DFT results

rhombohedral Rb<sub>3</sub>K<sub>2</sub>AgBi<sub>2</sub> in #166 | PET-OMAD-S+D3(BJ) (machine-learned potential) | energy of formation -0.36 eV per atom